First-principles data

N₂H₄(ads) on Rh(100) by rev-vdW-DF2 => minimum adsorbate–surface N–Rh distance 2.15 angstrom, intramolecular N–H bond length of the adsorbed species 1.03 angstrom, length of the N–N bond in the adsorbed state 1.46 angstrom